| Crystal | Space group | Method | Average volume per atom [Å³/atom] |
|---|---|---|---|
| bromine(I) chloride (BrCl) | Cmcm | PET-MAD-S 1.6+D3(BJ) (machine-learned potential) | 28.5 |
| Nb₂TaHf₉O₃ | P-3m1 | r²SCAN | 17.4 |
| K₂FrAs | Fm-3m | PBEsol | 35.7 |
| ordered Si₀.₅Ge₀.₅ | Pnnm | PET-OMat-S (machine-learned potential) | 21.9 |